Calculated properties

With RPBE, we obtain for Ru2Si (Pnma, no. 62) (remark: not checked against measurements) a Schottky defect formation energy per formula unit (defects far apart) of 5.36 eV, an antisite pair formation energy (defects far apart) of 2.00 eV, a Ru Frenkel pair formation energy (defects far apart) of 5.37 eV and a Si Frenkel pair formation energy (defects far apart) of 5.41 eV.
Calculations on Ru2Al3 (I4/mmm, no. 139) with r²SCAN (remark: not checked against measurements; uses lower magnetic states in which it wasn't relaxed) yield a Schottky defect formation energy per formula unit (defects far apart) of 11.22 eV, an antisite pair formation energy (defects far apart) of 3.69 eV, a Ru Frenkel pair formation energy (defects far apart) of 8.48 eV and a Al Frenkel pair formation energy (defects far apart) of 7.63 eV.
Calculations on Mo3Si (Pm-3n, no. 223) with RPBE (remark: not checked against measurements) yield a Schottky defect formation energy per formula unit (defects far apart) of 8.34 eV, an antisite pair formation energy (defects far apart) of 3.42 eV and a Mo Frenkel pair formation energy (defects far apart) of 9.08 eV.
With PBEsol, we obtain for LiAl (Fd-3m) (remark: not checked against measurements) a Schottky defect formation energy per formula unit (defects far apart) of 0.40 eV, an antisite pair formation energy (defects far apart) of 0.69 eV, a Li Frenkel pair formation energy (defects far apart) of 1.90 eV and a Al Frenkel pair formation energy (defects far apart) of 3.08 eV.
Calculations on Al3Nb (I4/mmm) (D022 structure) with r²SCAN (remark: not checked against measurements) yield a Schottky defect formation energy per formula unit (defects far apart) of 8.11 eV, an antisite pair formation energy (defects far apart) of 4.76 eV, a Al Frenkel pair formation energy (defects far apart) of 5.84 eV and a Nb Frenkel pair formation energy (defects far apart) of 9.18 eV.
With PBEsol, we obtain for TiSi2 (Cmcm, no. 63) (remark: not checked against measurements) a Schottky defect formation energy per formula unit (defects far apart) of 3.14 eV, an antisite pair formation energy (defects far apart) of 4.85 eV, a Ti Frenkel pair formation energy (defects far apart) of 6.84 eV and a Si Frenkel pair formation energy (defects far apart) of 5.41 eV.
Calculations on Al8Mo3 (C2/m, no. 12) (angle between the a and c axes of 101°) with PBEsol (remark: not checked against measurements) yield a Schottky defect formation energy per formula unit (defects far apart) of 21.84 eV, an antisite pair formation energy (defects far apart) of 3.53 eV, a Al Frenkel pair formation energy (defects far apart) of 5.92 eV and a Mo Frenkel pair formation energy (defects far apart) of 7.24 eV.
Calculations on Zr3Al (Pm-3m, no. 221) with PBEsol (remark: not checked against measurements) yield a Schottky defect formation energy per formula unit (defects far apart) of 8.73 eV, an antisite pair formation energy (defects far apart) of 1.76 eV and a Al Frenkel pair formation energy (defects far apart) of 6.29 eV.
Calculations on Al3Zr (I4/mmm, no. 139) (D0₂₃ structure) with PBEsol (remark: not checked against measurements) yield a Schottky defect formation energy per formula unit (defects far apart) of 6.45 eV, an antisite pair formation energy (defects far apart) of 3.46 eV, a Al Frenkel pair formation energy (defects far apart) of 3.99 eV and a Zr Frenkel pair formation energy (defects far apart) of 5.52 eV.
Calculations on Pt2Al3 (P-3m1) with PBEsol (remark: not checked against measurements) yield a Schottky defect formation energy per formula unit (defects far apart) of 8.52 eV, an antisite pair formation energy (defects far apart) of 4.24 eV, a Pt Frenkel pair formation energy (defects far apart) of 2.73 eV and a Al Frenkel pair formation energy (defects far apart) of 3.04 eV.
Calculations on Pd2Si (P-62m) with PBEsol (remark: not checked against measurements; the crystal distorts easily, so it may depend on the cell) yield a Schottky defect formation energy per formula unit (defects far apart) of 3.97 eV, an antisite pair formation energy (defects far apart) of 3.86 eV and a Pd Frenkel pair formation energy (defects far apart) of 1.99 eV.
With RPBE, we obtain for Ni5Al3 (Cmmm, no. 65) (with b the longer of the a and b axes) (remark: not checked against measurements) a Schottky defect formation energy per formula unit (defects far apart) of 8.69 eV, an antisite pair formation energy (defects far apart) of 0.83 eV, a Ni Frenkel pair formation energy (defects far apart) of 4.29 eV and a Al Frenkel pair formation energy (defects far apart) of 5.38 eV.
With PBEsol, we obtain for TaSi2 (P6222, no. 180) (remark: not checked against measurements) a Schottky defect formation energy per formula unit (defects far apart) of 6.29 eV, an antisite pair formation energy (defects far apart) of 6.44 eV, a Ta Frenkel pair formation energy (defects far apart) of 8.94 eV and a Si Frenkel pair formation energy (defects far apart) of 6.32 eV.
Calculations on Al6Re (Cmcm, no. 63) with r²SCAN (remark: not checked against measurements) yield a Schottky defect formation energy per formula unit (defects far apart) of 8.64 eV, an antisite pair formation energy (defects far apart) of 3.19 eV, a Al Frenkel pair formation energy (defects far apart) of 2.53 eV and a Re Frenkel pair formation energy (defects far apart) of 3.96 eV.
Calculations on Al3Ta (I4/mmm) (D022 structure) with PBEsol (remark: not checked against measurements) yield a Schottky defect formation energy per formula unit (defects far apart) of 6.08 eV, an antisite pair formation energy (defects far apart) of 3.52 eV, a Al Frenkel pair formation energy (defects far apart) of 5.68 eV and a Ta Frenkel pair formation energy (defects far apart) of 8.09 eV.
With r²SCAN, we obtain for ZrSi2 (Cmcm) (remark: not checked against measurements) a Schottky defect formation energy per formula unit (defects far apart) of 3.30 eV, an antisite pair formation energy (defects far apart) of 5.91 eV, a Zr Frenkel pair formation energy (defects far apart) of 7.36 eV and a Si Frenkel pair formation energy (defects far apart) of 4.00 eV.
With RPBE, we obtain for Mo3Al (Pm-3n, no. 223) (remark: not checked against measurements) a Schottky defect formation energy per formula unit (defects far apart) of 11.79 eV, an antisite pair formation energy (defects far apart) of 2.48 eV, a Mo Frenkel pair formation energy (defects far apart) of 10.07 eV and a Al Frenkel pair formation energy (defects far apart) of 9.51 eV.
Calculations on Al2La (Fd-3m, no. 227) with RPBE (remark: not checked against measurements) yield a Schottky defect formation energy per formula unit (defects far apart) of 3.82 eV, an antisite pair formation energy (defects far apart) of 3.30 eV, a Al Frenkel pair formation energy (defects far apart) of 4.12 eV and a La Frenkel pair formation energy (defects far apart) of 6.79 eV.
Calculations on Zr4Al3 (P6/mmm, no. 191) with PBEsol (remark: not checked against measurements) yield a Schottky defect formation energy per formula unit (defects far apart) of 15.15 eV, an antisite pair formation energy (defects far apart) of 2.82 eV, a Zr Frenkel pair formation energy (defects far apart) of 7.01 eV and a Al Frenkel pair formation energy (defects far apart) of 6.13 eV.
Calculations on IrAl (Pm-3m, no. 221) with RPBE (remark: not checked against measurements; pairs of vacancies form at almost no cost in this crystal) yield a Schottky defect formation energy per formula unit (defects far apart) of -0.05 eV, an antisite pair formation energy (defects far apart) of 5.47 eV, a Ir Frenkel pair formation energy (defects far apart) of 7.20 eV and a Al Frenkel pair formation energy (defects far apart) of 7.91 eV.
With PBEsol, we obtain for RhSi (P213) (remark: not checked against measurements) a Schottky defect formation energy per formula unit (defects far apart) of 2.63 eV, an antisite pair formation energy (defects far apart) of 5.79 eV, a Rh Frenkel pair formation energy (defects far apart) of 5.58 eV and a Si Frenkel pair formation energy (defects far apart) of 7.04 eV.
With PBEsol, we obtain for Ni2Si (Pnma, no. 62) (remark: not checked against measurements) a Schottky defect formation energy per formula unit (defects far apart) of 2.93 eV, an antisite pair formation energy (defects far apart) of 3.24 eV, a Ni Frenkel pair formation energy (defects far apart) of 4.21 eV and a Si Frenkel pair formation energy (defects far apart) of 5.92 eV.
With r²SCAN, we obtain for Al3Ti (I4/mmm) (D022 structure) (remark: not checked against measurements; uses lower magnetic states in which it wasn't relaxed) a Schottky defect formation energy per formula unit (defects far apart) of 8.61 eV, an antisite pair formation energy (defects far apart) of 2.68 eV, a Al Frenkel pair formation energy (defects far apart) of 4.63 eV and a Ti Frenkel pair formation energy (defects far apart) of 6.32 eV.
With r²SCAN, we obtain for Al2Ca (Fd-3m, no. 227) (remark: not checked against measurements) a Schottky defect formation energy per formula unit (defects far apart) of 4.15 eV, an antisite pair formation energy (defects far apart) of 3.35 eV, a Al Frenkel pair formation energy (defects far apart) of 4.36 eV and a Ca Frenkel pair formation energy (defects far apart) of 6.64 eV.
Calculations on ScSi (Cmcm, no. 63) with PBEsol (remark: not checked against measurements) yield a Schottky defect formation energy per formula unit (defects far apart) of 4.53 eV, an antisite pair formation energy (defects far apart) of 6.80 eV, a Sc Frenkel pair formation energy (defects far apart) of 7.71 eV and a Si Frenkel pair formation energy (defects far apart) of 5.22 eV.